Simulation summary

* thiophene adsorbed on amorphous SiO2 with 2.1 OSiMe3 and 2.1 OH per nm², coverage 0.69 per nm², intact: r²SCAN+rVV10 (remark: one small patch, and a learned potential made the glass; the surface is metastable, as it has a lower form) shortest nonbonded distance from adsorbate S to surface O 3.31 Å